Simulation summary

formula & symmetry & system & method & result \\
\hline
zirconium mononitride (ZrN) & - & (10-10) thin film, thickness ≈ 11 Å & DFT-r2SCAN & density of states within about 0.2 eV of the Fermi energy 0.333 states/eV per atom \\
WC-type molybdenum mononitride & P-6m2 & - & DFT-PBEsol & density of states within about 0.2 eV of the Fermi energy 0.529 states/eV per atom; average Fermi velocity 6.441 10⁵ m/s \\